First-principles data

[r2SCAN meta-GGA] Tl2Au4S3 [Pmmn], calculated at 300 K: κL = 0.48 W/m-K, lattice thermal conductivity without isotope scattering = 0.48 W/m-K, lattice thermal conductivity including grain-boundary scattering (100 nm grains) = 0.43 W/m-K, phonon thermal diffusivity Dph = 0.30 mm²/s, CV = 1.59 MJ/(m³ K), heat-capacity-weighted anharmonic phonon linewidth as a percentage of frequency = 6.0